First-principles data

With PBEsol on HSE06 geometries, we obtain for a substitutional Zn impurity at the In site (Zn_In) in bixbyite In₂O₃ (charge 0, spin 1/2, on the In site with 6 O at a mean 2.19 Å, about C2 symmetry, nucleus: In with 6 O at 2.17 to 2.22 Å, 4.69 Å from the atom with the most spin, mean of 2 alike) (remark: a lower, rearranged state exists) a ¹¹⁵In nuclear quadrupole coupling constant of 149 MHz and a site spin magnetisation (Voronoi-cell integration) of 0.000 electrons. With DD-PBE0 on HSE06 geometries, we obtain for the Mg–Zn complex (Mg_Zn–Zn_Ga) in InGaZnO₄ (No. 10) (Ga and Zn ordered in rows, charge 0, spin 1/2, about C1 symmetry, nucleus: In with 6 O at 2.16 to 2.21 Å, 4.61 Å from the atom with the most spin) a ¹¹⁵In nuclear quadrupole coupling constant of 144 MHz and a site spin magnetisation (Voronoi-cell integration) of 0.000 electrons.